{"compound": "Ta₂Si₂CGe₃", "space_group": "Cmm2, #35", "method": "r2SCAN+rVV10", "remark": "doubtful: it includes the strain energy of another functional's geometry", "formation energy [eV/atom]": 0.28}